wurtzite gallium nitride (P6$_3$mc, #186), Fe$_{\mathrm{Ga}}$-Si$_{\mathrm{Ga}}$ pair, charge +1, spin 5/2, about C1 symmetry, nucleus: Ga with 4 N at 1.94 to 1.96 Å, 3.18 Å from the atom with the most spin; PBEsol on HSE06 geometries; nuclear quadrupole coupling constant (NQCC) of gallium-69 5.82 MHz; net spin within the atom's Voronoi cell 0.014 electrons
beta-gallium(III) oxide, Nb$_{\mathrm{Ga}}$ center, charge +1, spin 1/2, on the Ga site with 6 O at a mean 2.00 Å, about Cs symmetry, nucleus: Ga with 4 O at 1.82 to 1.85 Å, 3.35 Å from the atom with the most spin, mean of 2 alike; r²SCAN on HSE06 geometries; nuclear quadrupole coupling constant (NQCC) of gallium-69 16.1 MHz; net spin within the atom's Voronoi cell 0.006 electrons